[r2SCAN+rVV10] antipolar orthorhombic (Pbca) Hf0.5Zr0.5O2 with Mg on 3.12% of the cation sites and compensating vacancies on 1.56% of the O sites, clamped to the polar phase's (001) plane at +2% biaxial strain, in its own lowest orientation, one quasi-random Zr16Hf15MgO63 cell (remark: not checked against measurements): smallest pseudocubic lattice constant = 4.940 Å, second-longest pseudocubic lattice parameter = 5.139 Å, longest edge of the pseudocubic cell = 5.346 Å
[r2SCAN+rVV10] antipolar orthorhombic (Pbca) ZrO2 with Sc on 12.5% of the cation sites and F on 6.25% of the anion sites, stress-free, one quasi-random Zr28Sc4O60F4 cell (remark: not checked against measurements): smallest pseudocubic lattice constant = 5.028 Å, second-longest pseudocubic lattice parameter = 5.092 Å, longest edge of the pseudocubic cell = 5.250 Å
[PBEsol] tetragonal ZrO2 (P42/nmc) whose cation sites are 12.5% Y and 6.25% Ge and whose O sites are 3.12% vacant for charge compensation, cell and ions relaxed to zero stress, single Zr26Y4Ge2O62 SQS cell (remark: not checked against measurements): smallest pseudocubic lattice constant = 5.092 Å, second-longest pseudocubic lattice parameter = 5.118 Å, longest edge of the pseudocubic cell = 5.139 Å
[r2SCAN] monoclinic (P21/c) HfO2 with Ce on 6.25% of the cation sites, clamped to the polar phase's (001) plane at +1% biaxial strain, in its own lowest orientation, one quasi-random Hf30Ce2O64 cell (remark: not checked against measurements): smallest pseudocubic lattice constant = 5.109 Å, second-longest pseudocubic lattice parameter = 5.260 Å, longest edge of the pseudocubic cell = 5.321 Å
[LDA] m-phase HfO2 with P21/c symmetry, polar-phase (001) in-plane lattice, ε_∥ = +1%, this phase in its lowest-energy epitaxial orientation (remark: not checked against measurements): smallest pseudocubic lattice constant = 5.027 Å, second-longest pseudocubic lattice parameter = 5.171 Å, longest edge of the pseudocubic cell = 5.234 Å
[r2SCAN+rVV10] t-Hf0.5Zr0.5O2:Sr (P42/nmc) with 6.25% Sr on the cation sublattice and 3.12% charge-compensating V_O on the O sublattice, on a (111) polar-phase template at -2% epitaxial strain, in its own energetically favored orientation, one Hf15Zr15Sr2O62 quasirandom configuration (remark: not checked against measurements; the tetragonal cell is distorted, and is tetragonal only on average): smallest pseudocubic lattice constant = 5.091 Å, second-longest pseudocubic lattice parameter = 5.099 Å, longest edge of the pseudocubic cell = 5.180 Å
[PBEsol] antipolar orthorhombic (Pbca) HfO2 with Sr on 3.12% of the cation sites and compensating vacancies on 1.56% of the O sites, stress-free, one quasi-random Hf31SrO63 cell (remark: not checked against measurements): smallest pseudocubic lattice constant = 4.997 Å, second-longest pseudocubic lattice parameter = 5.074 Å, longest edge of the pseudocubic cell = 5.233 Å
[PBEsol] antipolar o-HfO2 (Pbca) with 6.25% of cation sites occupied by La and 3.12% by Mo, cell and ions relaxed to zero stress, single Hf29La2MoO64 SQS cell (remark: not checked against measurements): smallest pseudocubic lattice constant = 5.032 Å, second-longest pseudocubic lattice parameter = 5.082 Å, longest edge of the pseudocubic cell = 5.240 Å
[r2SCAN+rVV10] tetragonal (P42/nmc) ZrO2 with Y on 12.5% of the cation sites and compensating vacancies on 3.12% of the O sites, clamped to the polar phase's (111) plane at -2% biaxial strain, in its own lowest orientation, one quasi-random Zr28Y4O62 cell (remark: not checked against measurements): smallest pseudocubic lattice constant = 5.120 Å, second-longest pseudocubic lattice parameter = 5.121 Å, longest edge of the pseudocubic cell = 5.132 Å
[PBEsol] antipolar orthorhombic Pbca ZrO2 with a strontium cation fraction of 9.38% and a compensating oxygen-vacancy concentration of 4.69% of O sites, cell and ions relaxed to zero stress, single Zr29Sr3O61 SQS cell (remark: not checked against measurements): smallest pseudocubic lattice constant = 5.058 Å, second-longest pseudocubic lattice parameter = 5.161 Å, longest edge of the pseudocubic cell = 5.281 Å
[PBEsol] antipolar orthorhombic (Pbca) HfO2 with Ce on 12.5% of the cation sites, stress-free, one quasi-random Hf28Ce4O64 cell: smallest pseudocubic lattice constant = 5.052 Å, second-longest pseudocubic lattice parameter = 5.101 Å, longest edge of the pseudocubic cell = 5.254 Å
[r2SCAN+rVV10] t-ZrO2:Ga (P42/nmc) with 6.25% Ga on the cation sublattice and 1.56% charge-compensating V_O on the O sublattice, on a (001) polar-phase template at -2% epitaxial strain, in its own energetically favored orientation, one Zr30Ga2O63 quasirandom configuration (remark: not checked against measurements): smallest pseudocubic lattice constant = 4.950 Å, second-longest pseudocubic lattice parameter = 5.113 Å, longest edge of the pseudocubic cell = 5.156 Å